We ran r2SCAN meta-GGA on O segregant at the Ta-terminated Mo(110)/WC-type TaN(0001) coincidence interface (one solute atom per 1.05 nm², matched at 15:14 surface cells, rotated by 0.4°, TaN strained by 1.4% and -0.7%) (remark: not checked against measurements; an idealized interface, with no sites tried inside the TaN; the host has moments that may be an artifact) and found that its free-surface segregation energy from an interstitial site in bulk Mo (negative if bound) (solute on the TaN fracture surface) is -5.53 eV.
When N at the Σ9 symmetric tilt boundary with GB plane (221) and tilt axis [1-10] in bcc Mo (one solute atom per 0.89 nm²) is calculated with r2SCAN meta-GGA (remark: not checked against measurements), the free-surface segregation energy from an interstitial site in bulk Mo (negative if bound) (solute left where the cleavage finds it) is -2.35 eV.
We ran r2SCAN meta-GGA on B at the coincidence interface of Mo(110) with TiN(001) (one solute atom per 0.84 nm², matched at 12:10 surface cells, rotated by 26.2°, TiN strained by -1.9% and -4.1%) (remark: not checked against measurements; an idealized interface, with no sites tried inside the TiN; the fracture surfaces are metastable) and found that its free-surface segregation energy from an interstitial site in bulk Mo (negative if bound) (solute on the TiN fracture surface) is 0.08 eV.